Computed values

tetragonal Pd5Ca2Sb2 (space group P4/mmm, tetragonal) by r²SCAN -> 400–700 nm absorption cross section per volume of a sphere in water in the small-particle limit 24 μm²/μm³, 700–1350 nm absorption cross section per volume of a sphere in water in the small-particle limit 7.6 μm²/μm³
C16H26Cl2N2O16 (space group P-1) by r2SCAN+rVV10 -> m*_DOS (electrons) 8.1 m_e, effective density of states in the conduction band at room temperature 5.8e+20 cm^-3, energy offset of the second conduction band from the first 0.32 eV, hole mass 6.2 m_e, hole DOS mass m_dh 8.9 m_e, hole effective density of states (Nv) at room temperature 6.6e+20 cm^-3
MgTiCoIr (space group F-43m) by r²SCAN -> d ln M/d ln V 3.83, modulus of hydrostatic compression 156 GPa
orthorhombic Zn3V2O18P4 (space group Fmm2, orthorhombic) by r2SCAN shifted to the HSE06 gap -> long-wavelength limit of the optical refractive index n_∞ 1.81, high-frequency dielectric constant ε_∞ 3.26, refractive index at a wavelength of 589 nm 1.87, zero-frequency electronic birefringence Δn(0) 0.057, birefringence at a wavelength of 589 nm 0.098, Abbe number (ν_d) 15
cubic AuPtHf6 (space group Pm-3, cubic), 197Au Mössbauer spectrum by r²SCAN -> nuclear quadrupole splitting of Au 0.00 mm/s
LuBiCl6 (space group C2) by r2SCAN shifted to the HSE06 gap + spin-orbit coupling -> lowest photon energy with direct absorption coefficient α_dir ≥ 1 μm⁻¹ 3.93 eV, calculated absorption threshold measured from the band-gap energy 0.07 eV, lowest photon energy with direct absorption coefficient α_dir ≥ 10 μm⁻¹ 3.93 eV, direct absorption coefficient at 589 nm 0.00 per μm, theoretical maximum power conversion efficiency of a 0.5 μm thick solar cell from direct absorption 0.1 %
cubic Cr4MoHf (space group F-43m, cubic) by r²SCAN -> bulk modulus B 237 GPa
monoclinic FeVP2O8 (space group P21/m, monoclinic) by r2SCAN+U -> shortest P–O distance 1.51 Å, shortest Fe–O distance 1.91 Å, shortest V–O distance 1.92 Å
rhombohedral CaHfB2O6 (space group R-3, rhombohedral) by r²SCAN -> electron effective mass in the ab plane 1.5 m_e, electron effective mass along c 2.5 m_e
orthorhombic Np2CoRbS4 (space group Cmcm, orthorhombic) by r²SCAN -> saturation magnetization 0.36 T, degree of spin polarisation at the Fermi energy 100 %
monoclinic ZrCu2Te2Se (space group C2/m, monoclinic) by r²SCAN -> electric field gradient V_zz at Zr 3.50 ×10²¹ V/m², (V_xx − V_yy)/V_zz at the Zr site 0.99, unsigned quadrupole coupling constant (QCC) of Zr 14.9 MHz, maximum zirconium nuclear quadrupole resonance (NQR) frequency 3.95 MHz, electric field gradient V_zz at Se 11.1 ×10²¹ V/m², (V_xx − V_yy)/V_zz at the Se site 0.65
trigonal Pt7Ca2Si12 (space group P-3, trigonal) by r²SCAN -> DOS at E_F with SOC 0.25 per eV per atom, atomisation energy per atom including spin-orbit effects 5.13 eV per atom